Task: estimate the hybrid DFT (HSE06) result for Os_Si in 4H-SiC (4H polytype, charge +2, spin 1, on the quasi-cubic site of Si, about C3v symmetry, nucleus: Os with 4 C at 1.94 Å, part of the defect and with the most spin) (remark: transition-metal guests' couplings missed their lab check; much of the isotropic part may be the PAW potential's error; the PAW potential made test molecules' isotropic parts too large; the orbital term is left out, and may be large; the isotropic part lacks core polarization; in a test radical the isotropic part was over 25% off the all-electron value).
Answer: isotropic part of the ¹⁸⁹Os hyperfine tensor -173 MHz

Q: What does PBEsol on HSE06 geometries give for Os on Si's site in β-Si3N4 (space group P63/m) (charge +1, spin 1/2, about Cs symmetry, nucleus: Os with 4 N at 1.84 to 1.96 Å, part of the defect and with the most spin) (remark: transition-metal guests' couplings missed their lab check; much of the isotropic part may be the PAW potential's error; the PAW potential made test molecules' isotropic parts too large; the orbital term is left out, and may be large; the isotropic part lacks core polarization)?
A: The isotropic part of the ¹⁸⁹Os hyperfine tensor is -164 MHz.

Task: estimate the PBEsol on HSE06 geometries result for Os on Ti's site in tetragonal SrTiO3 (space group I4/mcm) (charge -1, spin 1/2, about C4h symmetry, nucleus: Os with 6 O at 1.99 to 2.02 Å, part of the defect and with the most spin) (remark: transition-metal guests' couplings missed their lab check; much of the isotropic part may be the PAW potential's error; the PAW potential made test molecules' isotropic parts too large; some of the distortion may be the host's own; the orbital term is left out, and may be large; the isotropic part lacks core polarization).
Answer: isotropic part of the ¹⁸⁹Os hyperfine tensor -209 MHz

Q: What does PBEsol on HSE06 geometries give for Os_Mg in periclase (MgO) (charge +1, spin 1/2, about D4h symmetry, nucleus: Os with 6 O at 2.07 to 2.14 Å, part of the defect and with the most spin) (remark: transition-metal guests' couplings missed their lab check; much of the isotropic part may be the PAW potential's error; the PAW potential made test molecules' isotropic parts too large; the orbital term is left out, and may be large; the isotropic part lacks core polarization)?
A: The isotropic part of the ¹⁸⁹Os hyperfine tensor is -217 MHz.

Task: estimate the PBEsol on HSE06 geometries result for Os_Ge in rutile GeO2 (space group P4_2/mnm) (charge +1, spin 3/2, about D2h symmetry, nucleus: Os with 6 O at 1.93 to 1.94 Å, part of the defect and with the most spin) (remark: transition-metal guests' couplings missed their lab check; the ground state is unsure; not a gapped ground state in this method; much of the isotropic part may be the PAW potential's error; the PAW potential made test molecules' isotropic parts too large; the orbital term is left out, and may be large; the isotropic part lacks core polarization).
Answer: isotropic part of the ¹⁸⁹Os hyperfine tensor -168 MHz